We ran r²SCAN on tetragonal (P42/nmc) ZrO2 with La on 3.12% of the cation sites and V on 3.12% of the cation sites (stress-free, one quasi-random Zr30LaVO64 cell) (remark: the same calculation in r2SCAN+rVV10 missed its lab check) and found that its total energy relative to the ferroelectric orthorhombic phase (Pca21) is -4.5 meV per formula unit. We ran r2SCAN+rVV10 on tetragonal (P42/nmc) HfO2 with Gd on 12.5% of the cation sites, Si on 6.25% of the cation sites and compensating vacancies on 3.12% of the O sites (stress-free, one quasi-random Hf26Gd4Si2O62 cell) (remark: this method missed its lab check; the polar phase is strongly distorted; the tetragonal cell is distorted, and is tetragonal only on average) and found that its total energy relative to the ferroelectric orthorhombic phase (Pca21) is -66.7 meV per formula unit. When Ca-doped, O-deficient tetragonal Hf0.75Zr0.25O2 (P42/nmc) with Ca on 6.25% of cation sites and compensating vacancies on 3.12% of O sites (no applied stress, one SQS realization with cell contents Hf23Zr7Ca2O62) is calculated with PBEsol (remark: the same calculation in r2SCAN+rVV10 missed its lab check; the tetragonal cell is distorted, and is tetragonal only on average), the total energy relative to the ferroelectric orthorhombic phase (Pca21) is -14.3 meV per formula unit. We ran HSE06 on r2SCAN+rVV10 geometries on P21/c-phase ZrO2 doped with magnesium (3.12% of cations), with oxygen vacancies on 1.56% of oxygen sites for charge compensation and on another 1.56% without compensation (no applied stress, one SQS realization with cell contents Zr31MgO62) (remark: not checked against measurements) and found that its total energy relative to the ferroelectric orthorhombic phase (Pca21) is -55.5 meV per formula unit. When (La, Y)-codoped Pbcn HfO2 with 3.12% La and 3.12% Y on the cation sublattice and 1.56% compensating vacancies on the O sublattice (no applied stress, one SQS realization with cell contents Hf30LaYO63) is calculated with PBEsol (remark: not checked against measurements), the total energy relative to the ferroelectric orthorhombic phase (Pca21) is 74.6 meV per formula unit. We ran r²SCAN on antipolar orthorhombic (Pbca) HfO2 with Al on 3.12% of the cation sites, Y on 3.12% of the cation sites and compensating vacancies on 1.56% of the O sites (stress-free, one quasi-random Hf30AlYO63 cell) (remark: not checked against measurements) and found that its total energy relative to the ferroelectric orthorhombic phase (Pca21) is -13.7 meV per formula unit. When m-Hf0.5Zr0.5O2 (P21/c) with 3.12% Se on the anion sublattice (no applied stress, one SQS realization with cell contents Hf16Zr16O62Se2) is calculated with HSE06 on r2SCAN+rVV10 geometries (remark: not checked against measurements), the total energy relative to the ferroelectric orthorhombic phase (Pca21) is -75.6 meV per formula unit. We ran HSE06 on r2SCAN+rVV10 geometries on monoclinic (P21/c) HfO2 with Si on 3.12% of the cation sites and Sn on 3.12% of the cation sites (stress-free, one quasi-random Hf30SiSnO64 cell) (remark: not checked against measurements) and found that its total energy relative to the ferroelectric orthorhombic phase (Pca21) is -65.8 meV per formula unit. When Mg/Ta-codoped Hf0.5Zr0.5O2 in the antipolar Pbca phase, 3.12 cation% Mg and 6.25 cation% Ta (no applied stress, one SQS realization with cell contents Zr15Hf14Ta2MgO64) is calculated with LDA (remark: not checked against measurements), the total energy relative to the ferroelectric orthorhombic phase (Pca21) is -15.7 meV per formula unit.